Q: What does r2SCAN give for Se at the Zn position in chalcopyrite zinc tin arsenide (on 1 of 10 sublattice sites) (remark: doubtful)?
A: The energy of substitution is 2.51 eV.

Task: estimate the r2SCAN result for Zr at the Ta position (next to 10 Co and 2 Rh) in monoclinic intermetallic Ta₃RhCo₈ (P2/m, monoclinic) (on 1 of 6 sublattice sites).
Answer: energy of substitution 0.26 eV

Task: estimate the HSE06 result for Ge at the As position in hexagonal strontium gold arsenide SrAuAs (P6₃/mmc, hexagonal) (on 1 of 8 sublattice sites) (remark: doubtful: it includes the strain energy of another functional's geometry).
Answer: energy of substitution 0.76 eV

Q: What does SevenNet-l3i5 (machine-learned potential) give for Sb at the Sn position (site 3 of 5) in monoclinic SiSn (C2, monoclinic) (on 1 of 15 sublattice sites)?
A: The energy of substitution is 0.25 eV.

Task: estimate the r2SCAN result for Mo substituting for Fe in MnFe2Co3Ni6 (P2/m) (1 in 4).
Answer: energy of substitution 0.70 eV

Q: What does LDA give for Si substituting for As in gray As (R-3m) (1 in 54) (remark: doubtful: it includes the strain energy of another functional's geometry)?
A: The energy of substitution is -0.12 eV.

Task: estimate the HSE06 result for B at the C position (next to 4 Si) in triclinic Ge₃Si₁₁C₂ (P1, triclinic) (on 1 of 4 sublattice sites).
Answer: energy of substitution -0.90 eV

Q: What does PBEsol give for Ti at the Pd position in tetragonal intermetallic TaPd (P4/nmm, tetragonal) (on 1 of 16 sublattice sites)?
A: The energy of substitution is 1.25 eV.